{"compound": "gaseous GeMe3(OAc)", "system": "name: (acetato)trimethylgermane", "method": "binary-encounter-Bethe (BEB) theory on G0W0 levels//ωB97X-D3(BJ)", "remark": "not checked against measurements", "total electron-impact ionization cross section Q_ion(12 eV) [Å²]": 0.445, "total electron-impact ionization cross section Q_ion(15 eV) [Å²]": 2.10, "total electron-impact ionization cross section Q_ion(20 eV) [Å²]": 6.79, "total electron-impact ionization cross section Q_ion(30 eV) [Å²]": 13.7, "total electron-impact ionization cross section Q_ion(50 eV) [Å²]": 19.5, "total electron-impact ionization cross section Q_ion(70 eV) [Å²]": 20.8}
{"compound": "gaseous Se(CF3)2", "system": "name: bis(trifluoromethyl)selenium", "method": "binary-encounter-Bethe (BEB) theory on G0W0 levels//ωB97X-D3(BJ)", "remark": "not checked against measurements", "total electron-impact ionization cross section Q_ion(12 eV) [Å²]": 0.203, "total electron-impact ionization cross section Q_ion(15 eV) [Å²]": 0.782, "total electron-impact ionization cross section Q_ion(20 eV) [Å²]": 2.46, "total electron-impact ionization cross section Q_ion(30 eV) [Å²]": 6.42, "total electron-impact ionization cross section Q_ion(50 eV) [Å²]": 10.8, "total electron-impact ionization cross section Q_ion(70 eV) [Å²]": 12.5}
{"compound": "gaseous PCl3", "system": "name: phosphorus trichloride", "method": "binary-encounter-Bethe (BEB) theory on G0W0 levels//ωB97X-D3(BJ)", "remark": "not checked against measurements", "total electron-impact ionization cross section Q_ion(12 eV) [Å²]": 0.221, "total electron-impact ionization cross section Q_ion(15 eV) [Å²]": 1.81, "total electron-impact ionization cross section Q_ion(20 eV) [Å²]": 5.13, "total electron-impact ionization cross section Q_ion(30 eV) [Å²]": 9.56, "total electron-impact ionization cross section Q_ion(50 eV) [Å²]": 12.9, "total electron-impact ionization cross section Q_ion(70 eV) [Å²]": 13.4}
{"compound": "gaseous WF5(SMe)", "system": "name: pentafluoro(methanethiolato)tungsten", "method": "binary-encounter-Bethe (BEB) theory on G0W0 levels//ωB97X-D3(BJ)", "remark": "not checked against measurements", "total electron-impact ionization cross section Q_ion(12 eV) [Å²]": 0.220, "total electron-impact ionization cross section Q_ion(15 eV) [Å²]": 0.942, "total electron-impact ionization cross section Q_ion(20 eV) [Å²]": 3.68, "total electron-impact ionization cross section Q_ion(30 eV) [Å²]": 8.80, "total electron-impact ionization cross section Q_ion(50 eV) [Å²]": 13.8, "total electron-impact ionization cross section Q_ion(70 eV) [Å²]": 15.6}
{"compound": "gaseous AlH3(AsH3)", "system": "name: (arsine)trihydridoaluminium", "method": "binary-encounter-Bethe (BEB) theory on G0W0 levels//ωB97X-D3(BJ)", "remark": "not checked against measurements", "total electron-impact ionization cross section Q_ion(12 eV) [Å²]": 0.608, "total electron-impact ionization cross section Q_ion(15 eV) [Å²]": 2.17, "total electron-impact ionization cross section Q_ion(20 eV) [Å²]": 5.03, "total electron-impact ionization cross section Q_ion(30 eV) [Å²]": 8.27, "total electron-impact ionization cross section Q_ion(50 eV) [Å²]": 10.0, "total electron-impact ionization cross section Q_ion(70 eV) [Å²]": 9.87}
{"compound": "gaseous Si(OEt)4", "system": "name: tetraethoxysilane (TEOS)", "method": "binary-encounter-Bethe (BEB) theory on G0W0 levels//ωB97X-D3(BJ)", "remark": "not checked against measurements", "total electron-impact ionization cross section Q_ion(12 eV) [Å²]": 0.536, "total electron-impact ionization cross section Q_ion(15 eV) [Å²]": 3.22, "total electron-impact ionization cross section Q_ion(20 eV) [Å²]": 10.2, "total electron-impact ionization cross section Q_ion(30 eV) [Å²]": 21.0, "total electron-impact ionization cross section Q_ion(50 eV) [Å²]": 30.5, "total electron-impact ionization cross section Q_ion(70 eV) [Å²]": 32.9}
{"compound": "gaseous AsS", "system": "name: arsenic monosulfide", "method": "binary-encounter-Bethe (BEB) theory on Hartree-Fock orbitals with an ωB97M-V threshold", "remark": "not checked against measurements", "total electron-impact ionization cross section Q_ion(12 eV) [Å²]": 0.979}
{"compound": "gaseous RuO2", "system": "name: ruthenium dioxide", "method": "binary-encounter-Bethe (BEB) theory on G0W0 levels//ωB97X-D3(BJ)", "remark": "not checked against measurements", "total electron-impact ionization cross section Q_ion(12 eV) [Å²]": 0.331, "total electron-impact ionization cross section Q_ion(15 eV) [Å²]": 1.29, "total electron-impact ionization cross section Q_ion(20 eV) [Å²]": 3.16, "total electron-impact ionization cross section Q_ion(30 eV) [Å²]": 5.63, "total electron-impact ionization cross section Q_ion(50 eV) [Å²]": 7.84, "total electron-impact ionization cross section Q_ion(70 eV) [Å²]": 8.54}
{"compound": "gaseous GeF2Br2", "system": "name: dibromodifluorogermane", "method": "binary-encounter-Bethe (BEB) theory on G0W0 levels//ωB97X-D3(BJ)", "remark": "not checked against measurements", "total electron-impact ionization cross section Q_ion(12 eV) [Å²]": 0.0405, "total electron-impact ionization cross section Q_ion(15 eV) [Å²]": 1.36, "total electron-impact ionization cross section Q_ion(20 eV) [Å²]": 4.12, "total electron-impact ionization cross section Q_ion(30 eV) [Å²]": 8.13, "total electron-impact ionization cross section Q_ion(50 eV) [Å²]": 11.5, "total electron-impact ionization cross section Q_ion(70 eV) [Å²]": 12.3}
{"compound": "gaseous CoBr3", "system": "name: cobalt tribromide", "method": "binary-encounter-Bethe (BEB) theory on G0W0 levels//ωB97X-D3(BJ)", "remark": "not checked against measurements", "total electron-impact ionization cross section Q_ion(12 eV) [Å²]": 0.570, "total electron-impact ionization cross section Q_ion(15 eV) [Å²]": 3.12, "total electron-impact ionization cross section Q_ion(20 eV) [Å²]": 6.84, "total electron-impact ionization cross section Q_ion(30 eV) [Å²]": 11.4, "total electron-impact ionization cross section Q_ion(50 eV) [Å²]": 14.8, "total electron-impact ionization cross section Q_ion(70 eV) [Å²]": 15.3}
{"compound": "gaseous CCl2", "system": "name: dichloromethylene", "method": "binary-encounter-Bethe (BEB) theory on G0W0 levels//ωB97X-D3(BJ)", "remark": "not checked against measurements", "total electron-impact ionization cross section Q_ion(12 eV) [Å²]": 0.228, "total electron-impact ionization cross section Q_ion(15 eV) [Å²]": 1.08, "total electron-impact ionization cross section Q_ion(20 eV) [Å²]": 3.06, "total electron-impact ionization cross section Q_ion(30 eV) [Å²]": 5.85, "total electron-impact ionization cross section Q_ion(50 eV) [Å²]": 8.12, "total electron-impact ionization cross section Q_ion(70 eV) [Å²]": 8.53}
{"compound": "gaseous CoClBr2", "system": "name: dibromochlorocobalt", "method": "binary-encounter-Bethe (BEB) theory on G0W0 levels//ωB97X-D3(BJ)", "remark": "not checked against measurements", "total electron-impact ionization cross section Q_ion(12 eV) [Å²]": 0.353, "total electron-impact ionization cross section Q_ion(15 eV) [Å²]": 2.52, "total electron-impact ionization cross section Q_ion(20 eV) [Å²]": 5.95, "total electron-impact ionization cross section Q_ion(30 eV) [Å²]": 10.3, "total electron-impact ionization cross section Q_ion(50 eV) [Å²]": 13.7, "total electron-impact ionization cross section Q_ion(70 eV) [Å²]": 14.3}
{"compound": "gaseous FeO(OH)2", "system": "name: dihydroxooxoiron", "method": "binary-encounter-Bethe (BEB) theory on Hartree-Fock orbitals with an ωB97M-V threshold", "remark": "not checked against measurements; its ionization threshold is unsure", "total electron-impact ionization cross section Q_ion(12 eV) [Å²]": 0.0413, "total electron-impact ionization cross section Q_ion(15 eV) [Å²]": 0.424}
{"compound": "gaseous GeF3", "system": "name: trifluorogermyl radical", "method": "binary-encounter-Bethe (BEB) theory on G0W0 levels//ωB97X-D3(BJ)", "remark": "not checked against measurements", "total electron-impact ionization cross section Q_ion(12 eV) [Å²]": 0.0114, "total electron-impact ionization cross section Q_ion(15 eV) [Å²]": 0.121, "total electron-impact ionization cross section Q_ion(20 eV) [Å²]": 1.01, "total electron-impact ionization cross section Q_ion(30 eV) [Å²]": 2.97, "total electron-impact ionization cross section Q_ion(50 eV) [Å²]": 5.02, "total electron-impact ionization cross section Q_ion(70 eV) [Å²]": 5.85}
{"compound": "gaseous BHEt2", "system": "name: diethylborane", "method": "binary-encounter-Bethe (BEB) theory on G0W0 levels//ωB97X-D3(BJ)", "remark": "not checked against measurements", "total electron-impact ionization cross section Q_ion(12 eV) [Å²]": 0.203, "total electron-impact ionization cross section Q_ion(15 eV) [Å²]": 1.58, "total electron-impact ionization cross section Q_ion(20 eV) [Å²]": 5.07, "total electron-impact ionization cross section Q_ion(30 eV) [Å²]": 10.1, "total electron-impact ionization cross section Q_ion(50 eV) [Å²]": 14.0, "total electron-impact ionization cross section Q_ion(70 eV) [Å²]": 14.7}
{"compound": "gaseous RhF2Cl", "system": "name: chlorodifluororhodium", "method": "binary-encounter-Bethe (BEB) theory on G0W0 levels//ωB97X-D3(BJ)", "remark": "not checked against measurements", "total electron-impact ionization cross section Q_ion(12 eV) [Å²]": 0.106, "total electron-impact ionization cross section Q_ion(15 eV) [Å²]": 0.937, "total electron-impact ionization cross section Q_ion(20 eV) [Å²]": 3.09, "total electron-impact ionization cross section Q_ion(30 eV) [Å²]": 6.38, "total electron-impact ionization cross section Q_ion(50 eV) [Å²]": 9.44, "total electron-impact ionization cross section Q_ion(70 eV) [Å²]": 10.4}